Computed values

Formula, Case, Method, Remark, Result
perovskite modification of KTaO3, "(001) film at +3% biaxial strain, space group Amm2, pseudocubic axes a ≤ b, single domain at 0 K and fixed strain", r2SCAN+rVV10 with PBEsol's Born charges and ε∞, this method missed its lab check; the soft mode is very sensitive to the pseudopotentials, average static permittivity ⟨εs⟩ 28.2; out-of-plane ε(0) 35.3; static κ along the a axis 24.7; total (electronic + ionic) dielectric constant along b 24.7; εc(0) 35.3
"monoclinic Hf0.5Zr0.5O2, space group P21/c, doped with neodymium (18.8% of cation sites) and containing 4.69% compensating oxygen vacancies", "stress-free, one quasi-random Hf13Zr13Nd6O61 cell", LDA, a more distorted form of the stress-free monoclinic phase is lower, average clamped static dielectric constant 18.5; minimum principal value of the static relative permittivity tensor at fixed strain 16.4; intermediate principal component of the static permittivity tensor (clamped) 19.0; highest principal static relative permittivity at constant strain 20.1
perovskite SrTiO3 with 2 Nb for Ti and 1 Sr vacancy in 4 formula units, "lowest arrangement found, stress-free, space group C2, pseudocubic axes a ≤ b ≤ c, single domain at 0 K and fixed strain", PBEsol, "the same calculation in r2SCAN+rVV10 missed its lab check; a very soft mode makes the permittivity uncertain along one axis; the cell is polar, so this may be a frozen ferroelectric's response; omits the quantum motion that keeps real SrTiO3 non-polar", average static permittivity ⟨εs⟩ 316; static κ along the a axis 730; total (electronic + ionic) dielectric constant along b 149; εc(0) 70.6
"m-phase Hf0.25Zr0.75O2 (P21/c), uncompensated V_O site fraction 1.56%", "stress-free, one quasi-random Zr24Hf8O63 cell", r2SCAN+rVV10, not checked against measurements, average clamped static dielectric constant 19.2; mean optical dielectric constant 5.00; minimum principal value of the static relative permittivity tensor at fixed strain 15.5; intermediate principal component of the static permittivity tensor (clamped) 20.1; highest principal static relative permittivity at constant strain 21.9
tetragonal (P42/nmc) ZrO2 with Be on 3.12% of the cation sites and compensating vacancies on 1.56% of the O sites, "clamped to the polar phase's (001) plane at -2% biaxial strain, in its own lowest orientation, one quasi-random Zr31BeO63 cell", LDA, the same calculation in r2SCAN+rVV10 missed its lab check, "average clamped static dielectric constant 34.3; static relative permittivity perpendicular to the film plane, strain held fixed, 4-fold axis lying in the plane 42.1; minimum principal value of the static relative permittivity tensor at fixed strain 21.7; intermediate principal component of the static permittivity tensor (clamped) 38.2; highest principal static relative permittivity at constant strain 43.0"
tetragonal P42/nmc Hf0.5Zr0.5O2 with Al substituting 6.25% of the cation sites and charge-compensating vacancies on 1.56% of the O sites, "clamped to the polar phase's (111) plane at -1% biaxial strain, in its own lowest orientation, one quasi-random Hf15Zr15Al2O63 cell", LDA, "the same calculation in r2SCAN+rVV10 missed its lab check; the tetragonal cell is distorted, and is tetragonal only on average", "average clamped static dielectric constant 38.8; out-of-plane static permittivity at fixed strain, fourfold axis about 55° from the film normal 38.7; minimum principal value of the static relative permittivity tensor at fixed strain 21.1; intermediate principal component of the static permittivity tensor (clamped) 46.5; highest principal static relative permittivity at constant strain 48.7"
NaCl-type MgO with 4 Be substituted for Mg per 16 formula units, "one quasi-random cell, (001) film clamped to the lattice of VN, space group P1, pseudocubic axes a ≤ b, single domain at 0 K and fixed strain", PBEsol, "the same calculation in r2SCAN+rVV10 missed its lab check; r2SCAN+rVV10 misses the rise in permittivity seen in real (Be,Mg)O films", average static permittivity ⟨εs⟩ 10.8; out-of-plane ε(0) 13.3; static κ along the a axis 8.97; total (electronic + ionic) dielectric constant along b 10.1; εc(0) 13.3
perovskite BaTiO3 with 1 Ga for Ti and 1 F for O in 8 formula units, "lowest arrangement found, stress-free, space group Cm, pseudocubic axes a ≤ b ≤ c, single domain at 0 K and fixed strain", PBEsol, "the same calculation in r2SCAN+rVV10 missed its lab check; functionals disagree over twofold along one direction; the cell is polar, so this may be a frozen ferroelectric's response", average static permittivity ⟨εs⟩ 98.3; static κ along the a axis 132; total (electronic + ionic) dielectric constant along b 132; εc(0) 30.2
tetragonal P42/nmc Hf0.5Zr0.5O2 with Mg substituting 6.25% of the cation sites and charge-compensating vacancies on 3.12% of the O sites, "clamped to the polar phase's (001) plane at -2% biaxial strain, in its own lowest orientation, one quasi-random Hf15Zr15Mg2O62 cell", r2SCAN, "the same calculation in r2SCAN+rVV10 missed its lab check; the tetragonal cell is distorted, and is tetragonal only on average", "average clamped static dielectric constant 33.2; zero-frequency relative permittivity along the film normal at constant strain, with the tetrad axis parallel to the normal 20.2; minimum principal value of the static relative permittivity tensor at fixed strain 20.1; intermediate principal component of the static permittivity tensor (clamped) 34.5; highest principal static relative permittivity at constant strain 44.9"
sub-stoichiometric tetragonal HfO2 (P42/nmc) with 3.12% uncompensated vacancies on O sites, "clamped to the polar phase's (001) plane at 0% biaxial strain, in its own lowest orientation, Hf32O62 cell", PBEsol, "the same calculation in r2SCAN+rVV10 missed its lab check; the tetragonal cell is distorted, and is tetragonal only on average; functionals disagree widely", "average clamped static dielectric constant 23.0; static relative permittivity perpendicular to the film plane, strain held fixed, 4-fold axis lying in the plane 24.8; minimum principal value of the static relative permittivity tensor at fixed strain 20.1; intermediate principal component of the static permittivity tensor (clamped) 23.1; highest principal static relative permittivity at constant strain 25.7"
"ZrO2, tetragonal, S.G. P42/nmc, cation sites 6.25% Si and 6.25% Sn", "stress-free, one quasi-random Zr28Si2Sn2O64 cell", r2SCAN+rVV10, "this method missed its lab check; the tetragonal cell is distorted, and is tetragonal only on average; the cell is held, and may deform if free", average clamped static dielectric constant 40.5; minimum principal value of the static relative permittivity tensor at fixed strain 18.1; intermediate principal component of the static permittivity tensor (clamped) 50.3; highest principal static relative permittivity at constant strain 53.1
perovskite modification of SrTiO3, "(111) film at +2% biaxial strain, space group Cc, pseudocubic axes a ≤ b ≤ c, single domain at 0 K and fixed strain", PBEsol, "the same calculation in r2SCAN+rVV10 missed its lab check; functionals disagree over twofold along one direction; functionals give different space groups; the cell is polar, so this may be a frozen ferroelectric's response; omits the quantum motion that keeps real SrTiO3 non-polar", average static permittivity ⟨εs⟩ 134; out-of-plane ε(0) 90.4; static κ along the a axis 90.8; total (electronic + ionic) dielectric constant along b 159; εc(0) 152
perovskite modification of CaHfO3, "(001) film at -1% biaxial strain, space group P21/m, pseudocubic axes a ≤ b, single domain at 0 K and fixed strain", PBEsol, not checked against measurements, average static permittivity ⟨εs⟩ 28.5; out-of-plane ε(0) 27.3; static κ along the a axis 22.3; total (electronic + ionic) dielectric constant along b 35.9; εc(0) 27.3
polar orthorhombic (Pca21) ZrO2 with Mg on 3.12% of the cation sites and compensating vacancies on 1.56% of the O sites, "stress-free, one quasi-random Zr31MgO63 cell", PBEsol, -, "average clamped static dielectric constant 26.2; clamped static relative permittivity along a (long axis) 22.3; clamped static relative permittivity along b 28.2; static dielectric tensor component ε33 at fixed strain, with 3 along the polar axis c 28.3"
"ZrO2:Ge (Pca2₁, Ge on 6.25% of cation sites)", "(001) film at -1% biaxial strain, one quasi-random Zr30Ge2O64 cell", r2SCAN, not checked against measurements, "average clamped static dielectric constant 26.6; clamped out-of-plane dielectric constant of the film (static) 31.4; mean optical dielectric constant 4.98; clamped static relative permittivity along a (long axis) 20.3; clamped static relative permittivity along b 28.1; static dielectric tensor component ε33 at fixed strain, with 3 along the polar axis c 31.4"
monoclinic (P21/c) HfO2 with La on 12.5% of the cation sites and Ta on 12.5% of the cation sites, "stress-free, one quasi-random Hf24La4Ta4O64 cell", LDA, -, average clamped static dielectric constant 20.0; minimum principal value of the static relative permittivity tensor at fixed strain 15.9; intermediate principal component of the static permittivity tensor (clamped) 20.9; highest principal static relative permittivity at constant strain 23.2